DFT results

A Zn atom (bonded to 4 O; 2.83 Å from the defect) at an O vacancy holding one H (charge +1; as H on metal; the missing O was bonded to 2 In and 2 Zn; nearest metals In at 1.9 Å, In at 2.4 Å, Zn at 2.8 Å, Zn at 2.8 Å and Zn at 3.0 Å) in amorphous InGaZnO4 cooled from the melt at 270 K/ps was studied in r2SCAN (remark: such values missed their lab check; a learned potential made the glass; the sign means little, as η is near 1), where its ⁶⁷Zn quadrupole coupling C_Q (eQV_zz/h) equals 8.7 MHz and its EFG asymmetry parameter η equals 0.92.